First-principles data

VMo(110) (#221), 12.9 Å slab by WC → near-Fermi-level density of states (DOS, window half-width ≈ 0.2 eV) 0.905 states/eV per atom
SrMgZn2Ge2, (11-20) film, about 9 Å thick (on the ordered crystal's own axes) by PBEsol → near-Fermi-level density of states (DOS, window half-width ≈ 0.2 eV) 0.196 states/eV per atom
HfNb6Mo2(100) (#12), 9.8 Å slab by r²SCAN+SOC → near-Fermi-level density of states (DOS, window half-width ≈ 0.2 eV) 1.105 states/eV per atom
TaWGe(10-10) (#189), 18.3 Å slab by r²SCAN+SOC → near-Fermi-level density of states (DOS, window half-width ≈ 0.2 eV) 0.442 states/eV per atom
Co2NiSi3, (11-20) film, about 8 Å thick ({110} on the underlying cubic axes), with Pd for the outermost Co by LDA → near-Fermi-level density of states (DOS, window half-width ≈ 0.2 eV) 0.420 states/eV per atom
CaNi4Sn6(001) (#121), 14.0 Å slab by PBEsol → near-Fermi-level density of states (DOS, window half-width ≈ 0.2 eV) 0.464 states/eV per atom
LaRhNiSi2(100) (#129), 8.2 Å slab by vdW-DF-cx → near-Fermi-level density of states (DOS, window half-width ≈ 0.2 eV) 0.700 states/eV per atom
LaPt (Fm-3m), (110) surface, 4.2 Å film by HSE06 → near-Fermi-level density of states (DOS, window half-width ≈ 0.2 eV) 0.732 states/eV per atom